Task: estimate the DFT (PBEsol) result for a (110)-oriented surface of Cu (6.3 Å thick) (remark: doubtful).
Answer: density of electronic states g(E) within roughly 0.2 eV on either side of the Fermi level 0.354 states/eV per atom

Task: estimate the DFT (PBE) result for Pd6SiGe2 [P-6].
Answer: density of electronic states g(E) within roughly 0.4 eV on either side of the Fermi level 0.227 states/eV per atom

Task: estimate the r2SCAN+rVV10 result for a two-dimensional structure of SnO [Pmn2_1] (thickness of 2 layers).
Answer: average nearest-neighbor distance 2.123 Å, thickness between the outermost atoms 8.502 Å and mean spacing of neighbouring layers 5.837 Å

Q: What does rev-vdW-DF2 give for Tl2AlInSe4 [I-42m] (remark: doubtful: the cell and its end members may not have kept one structure)?
A: The mixing energy relative to TlInSe2 and TlAlSe2 in the I4/mcm structure is 2.305 meV/atom.

Task: estimate the DFT (PBE) result for MgH4As2O8 [P-1].
Answer: lattice constant a 5.535 Å, cell length b 8.450 Å and length of lattice vector c 9.084 Å

Task: estimate the DFT (r2SCAN) result for a V_Se^{0} center (site 3 of 7) in ordered WS0.25Se1.75 [P3m1] (supercell size: 36 atoms, reference: pure elements) (remark: doubtful: it includes the strain energy of another functional's geometry).
Answer: formation energy E_f 2.8 eV

Task: estimate the DFT (r2SCAN) result for a (100)-oriented surface of CdTi [P4/nmm] (5.7 Å thick) (remark: doubtful: it includes the strain energy of another functional's geometry).
Answer: surface energy per unit area 1.4 J m-2

Task: estimate the HSEsol result for a Sb_Al^{0} center (site 1 of 3) in Al3SbP2 [Cc] (36-site supercell).
Answer: calculated largest spacing between adjacent energy levels near the Fermi level 0.664 eV and calculated electronic gap between occupied and empty levels 0.326 eV

Q: What does DFT (r2SCAN) give for the (100) surface of TiPdSi2 [Pmn21] (7.8 Å film)?
A: The density of electronic states g(E) within roughly 0.2 eV on either side of the Fermi level is 0.406 states/eV per atom.

Q: What does MACE-MPA-0 (machine-learned potential) give for a B_i^{0} center in cristobalite-like BPO4 (supercell size: 30 atoms, reference: pure elements)?
A: The formation energy E_f is 3.7 eV.

Task: estimate the DFT (r2SCAN) result for a N_O center in zinc-blende CuO (dopant: N, 25%).
Answer: lattice constant a 4.446 Å, mean distance between the dopant and its 4 nearest neighbours 1.835 Å and lattice volume change on a per-atom basis -1.573 %

Task: estimate the DFT (PBE) result for Pb6S5Se [C2/m].
Answer: Hill shear modulus 29.55 GPa, VRH-averaged elastic modulus E 74.53 GPa, polycrystalline Poisson's ratio ν (Hill average) 0.261, longitudinal acoustic velocity (polycrystalline average) 3.499 km s⁻¹, vt (polycrystal) 1.990 km s⁻¹ and Debye temperature ΘD from the average sound velocity 218.2 K

Task: estimate the DFT (PBEsol) result for a (111)-oriented surface of L12 Pt3Mn [Pm-3m] (4.5 Å thick) (remark: doubtful).
Answer: spin polarization near the Fermi level 3.20 %

Task: estimate the vdW-DF-cx result for a (11-20)-oriented surface of AlGa2AsSb2 [P3m1] (6.5 Å thick) (remark: doubtful: it includes the strain energy of another functional's geometry).
Answer: surface energy per unit area 0.7 J m-2

Q: What does DFT (PBEsol) give for Ga substituting for Cd (4-fold site) in Cd2AsBr [P3m1] (1 in 18)?
A: The mean distance between the dopant and the closest atom is 2.434 Å and the lattice volume change on a per-atom basis is 0.070 %.

Q: What does DFT (r2SCAN) give for a (11-20)-oriented surface of ordered Hf0.5Zr0.5Se2 [R-3m] (4.9 Å thick)?
A: The surface energy per unit area is -0.1 J m-2.